Sn4STe3 (R3m) was studied in DFT-PBEsol, where its G_VRH equals 21.58 GPa, its aggregate Young's modulus Y (VRH) equals 54.66 GPa, its C11 equals 70.39 GPa, its C12 equals 19.68 GPa, its C13 equals 31.28 GPa and its C33 equals 47.51 GPa.